Simulation summary

DFT-HSE06 run on Mg3CdSe2Te2 (R3m) finished: theoretical band gap = 2.08 eV
DFT-PBEsol run on trigonal zinc(II) sulfide (ZnS) (P3m1, no. 156), (10-10) plane strained biaxially by +2% finished: min. optical phonon freq. at Γ (imag. as negative) = 27.03 cm^-1